{"formula": "bare monoclinic HfO2(001)", "case": "ordered monolayer of the phosphonic acid C11H26NO3P (R-PO(OH)2 → RPO3H* + H*, R = 11-aminoundecyl, H* on a surface anion)", "xc": "BEEF-vdW on rev-vdW-DF2 geometries", "remark": "this kind of calculation missed its lab check; at one density or more, protons moved, so the layer isn't quite the equation's product; at one density or more, includes a rearrangement of the surface", "surface coverage giving the lowest energy per molecule, out of 2.53 and 3.79 [molecules/nm²]": 2.53}
{"formula": "pristine Ta(110)", "case": "ordered monolayer of the amine C18H39N (R-NH2 → RNH2*, R = octadecyl)", "xc": "r2SCAN+rVV10 on rev-vdW-DF2 geometries", "remark": "this kind of calculation missed its lab check", "packing density with the lowest energy per molecule among 3.72, 4.35 and 5.21 [molecules/nm²]": 3.72}
{"formula": "bare (110)-oriented NiAl surface", "case": "ordered monolayer of the thiol C11H22S (R-SH → RS* + ½ H2, R = undec-10-enyl)", "xc": "optB88-vdW on rev-vdW-DF2 geometries", "remark": "this kind of calculation missed its lab check", "surface coverage giving the lowest energy per molecule, out of 3.46 and 4.33 [molecules/nm²]": 3.46}
{"formula": "hydroxylated rutile SnO2(110), with 4.7 terminal OH and 4.7 bridging OH per nm²", "case": "ordered monolayer of the silanetriol C6H8O3Si (O-H* + R-Si(OH)3 → O-Si(OH)2R* + H2O, R = phenyl)", "xc": "BEEF-vdW on rev-vdW-DF2 geometries", "remark": "this kind of calculation missed its lab check; sensitive to the slab's thickness; the silanes aren't cross-linked; at one density or more, includes a rearrangement of the surface", "surface coverage giving the lowest energy per molecule, out of 3.11 and 4.66 [molecules/nm²]": 3.11}